Computed values

At the hybrid DFT (HSE06) level, OV8 in P4_2/mnm shows a κ-weighted median phonon MFP (HSE06, BTE, 300 K) of 38.5 nm and a four-phonon scattering fraction for heat-carrying phonons at 300 K (BTE, HSE06) of 3.8 %.

At the hybrid DFT (HSE06) level, Cu3MgO14V4 in P1 shows a κ-weighted median phonon MFP (HSE06, BTE, 300 K) of 13.1 nm and a four-phonon scattering fraction for heat-carrying phonons at 300 K (BTE, HSE06) of 28.2 %.

According to hybrid DFT (HSE06), Gd2O5Ti in Pnma has a κ-weighted median phonon MFP (HSE06, BTE, 300 K) of 67.2 nm and a four-phonon scattering fraction for heat-carrying phonons at 300 K (BTE, HSE06) of 3.6 %.

At the hybrid DFT (HSE06) level, AlFeO6Te in P-31c shows a κ-weighted median phonon MFP (HSE06, BTE, 300 K) of 39.4 nm and a four-phonon scattering fraction for heat-carrying phonons at 300 K (BTE, HSE06) of 3.6 %.

At the hybrid DFT (HSE06) level, 8H-SZn in P6_3mc shows a κ-weighted median phonon MFP (HSE06, BTE, 300 K) of 333.5 nm, an average isotopically pure lattice thermal conductivity at 300 K (BTE, HSE06) of 31.35 W/(m K) and a four-phonon scattering fraction for heat-carrying phonons at 300 K (BTE, HSE06) of 16.4 %.

According to hybrid DFT (HSE06), F6NaNiTl in P-31c has a κ-weighted median phonon MFP (HSE06, BTE, 300 K) of 11.7 nm and a four-phonon scattering fraction for heat-carrying phonons at 300 K (BTE, HSE06) of 13.3 %.

At the hybrid DFT (HSE06) level, double perovskite Ca2InO6Os shows a κ-weighted median phonon MFP (HSE06, BTE, 300 K) of 33.5 nm and a four-phonon scattering fraction for heat-carrying phonons at 300 K (BTE, HSE06) of 9.0 %.

According to hybrid DFT (HSE06), LiNi3O4 in C2/m has a κ-weighted median phonon MFP (HSE06, BTE, 300 K) of 51.6 nm, a four-phonon scattering fraction for heat-carrying phonons at 300 K (BTE, HSE06) of 10.2 % and a κL enhancement of the isotopically pure crystal over natural abundance at 300 K in HSE06 of 1.13 %.

According to hybrid DFT (HSE06), Al2CoO4 spinel has a κ-weighted median phonon MFP (HSE06, BTE, 300 K) of 102.9 nm and a four-phonon scattering fraction for heat-carrying phonons at 300 K (BTE, HSE06) of 2.6 %.

At the hybrid DFT (HSE06) level, OSc2Tl2Y2 in I4/mmm shows a κ-weighted median phonon MFP (HSE06, BTE, 300 K) of 62.0 nm and a four-phonon scattering fraction for heat-carrying phonons at 300 K (BTE, HSE06) of 9.7 %.

At the hybrid DFT (HSE06) level, BaCaCrF7 in P2_1/c shows a κ-weighted median phonon MFP (HSE06, BTE, 300 K) of 7.9 nm and a four-phonon scattering fraction for heat-carrying phonons at 300 K (BTE, HSE06) of 15.0 %.

At the hybrid DFT (HSE06) level, NiO6RhTe in P4_2nm shows a κ-weighted median phonon MFP (HSE06, BTE, 300 K) of 94.0 nm and a four-phonon scattering fraction for heat-carrying phonons at 300 K (BTE, HSE06) of 2.6 %.

According to hybrid DFT (HSE06), BaCu2O10PtSr2Y2 in Cm has a κ-weighted median phonon MFP (HSE06, BTE, 300 K) of 8.8 nm and a four-phonon scattering fraction for heat-carrying phonons at 300 K (BTE, HSE06) of 12.5 %.

At the hybrid DFT (HSE06) level, MgCr2S4 in Fd-3m shows a κ-weighted median phonon MFP (HSE06, BTE, 300 K) of 138.8 nm and a four-phonon scattering fraction for heat-carrying phonons at 300 K (BTE, HSE06) of 4.4 %.

According to hybrid DFT (HSE06), CuNi2O6Se in P1 has a κ-weighted median phonon MFP (HSE06, BTE, 300 K) of 39.5 nm and a four-phonon scattering fraction for heat-carrying phonons at 300 K (BTE, HSE06) of 6.0 %.

According to hybrid DFT (HSE06), GdVO4 in I41/amd has a κ-weighted median phonon MFP (HSE06, BTE, 300 K) of 35.7 nm and a four-phonon scattering fraction for heat-carrying phonons at 300 K (BTE, HSE06) of 6.5 %.

According to hybrid DFT (HSE06), Cu3O14V4Zn in P1 has a κ-weighted median phonon MFP (HSE06, BTE, 300 K) of 11.6 nm and a four-phonon scattering fraction for heat-carrying phonons at 300 K (BTE, HSE06) of 29.0 %.

At the hybrid DFT (HSE06) level, Cu3ScO6 in Cmmm shows a κ-weighted median phonon MFP (HSE06, BTE, 300 K) of 131.7 nm and a four-phonon scattering fraction for heat-carrying phonons at 300 K (BTE, HSE06) of 11.9 %.

According to hybrid DFT (HSE06), SrCrF4 in I4/mcm has a κ-weighted median phonon MFP (HSE06, BTE, 300 K) of 24.1 nm and a four-phonon scattering fraction for heat-carrying phonons at 300 K (BTE, HSE06) of 11.7 %.

According to hybrid DFT (HSE06), Er2GaTe in Cmcm has a κ-weighted median phonon MFP (HSE06, BTE, 300 K) of 34.3 nm and a four-phonon scattering fraction for heat-carrying phonons at 300 K (BTE, HSE06) of 7.0 %.

According to hybrid DFT (HSE06), LiNiRhF6 in P42nm has a κ-weighted median phonon MFP (HSE06, BTE, 300 K) of 28.5 nm and a four-phonon scattering fraction for heat-carrying phonons at 300 K (BTE, HSE06) of 8.2 %.

According to hybrid DFT (HSE06), CaV3O7 in Pnma has a κ-weighted median phonon MFP (HSE06, BTE, 300 K) of 27.9 nm, a four-phonon scattering fraction for heat-carrying phonons at 300 K (BTE, HSE06) of 11.6 % and a HSE06 lattice thermal conductivity for 50 nm grains normalized to the bulk value at 300 K of 63.5 %.

According to hybrid DFT (HSE06), AlGd3O in Pm-3m has a κ-weighted median phonon MFP (HSE06, BTE, 300 K) of 26.6 nm and a four-phonon scattering fraction for heat-carrying phonons at 300 K (BTE, HSE06) of 10.9 %.

At the hybrid DFT (HSE06) level, Al3ErGe3 in R-3 shows a κ-weighted median phonon MFP (HSE06, BTE, 300 K) of 92.5 nm and a four-phonon scattering fraction for heat-carrying phonons at 300 K (BTE, HSE06) of 4.0 %.